Simulation summary

According to r²SCAN+rVV10, amorphous HfLaZrOx (Hf:La:Zr = 53:38:9) (remark: a learned potential made the glass) has a volumetric mass density of 7.843 g/cm3, a tensile modulus of 116 GPa, a mean number of nearest neighbours around a cation of 6.65, an average bond length d_avg of 2.271 Å and a per-atom formation energy of -3.77 eV atom⁻¹. At the r²SCAN+rVV10 level, amorphous AlLaZrOx (Al:La:Zr = 53:38:9) (remark: a learned potential made the glass) shows a volumetric mass density of 4.787 g/cm3, a tensile modulus of 102 GPa, a mean number of nearest neighbours around a cation of 5.47, an average bond length d_avg of 2.164 Å and a per-atom formation energy of -3.49 eV atom⁻¹. At the r²SCAN+rVV10 level, amorphous SiBaOx (Si:Ba = 75:25) (remark: a learned potential made the glass) shows a volumetric mass density of 3.282 g/cm3, a tensile modulus of 60.1 GPa, a mean number of nearest neighbours around a cation of 4.89, an average bond length d_avg of 2.098 Å and a per-atom formation energy of -3.09 eV atom⁻¹. At the r²SCAN+rVV10 level, amorphous Si–Te–S (11 at.% Si, 57 at.% Te and 32 at.% S) (remark: a learned potential made the glass) shows a volumetric mass density of 4.418 g/cm3, a tensile modulus of 17.5 GPa, an average CN of 2.39, an average bond length d_avg of 2.526 Å and a per-atom formation energy of -0.125 eV atom⁻¹.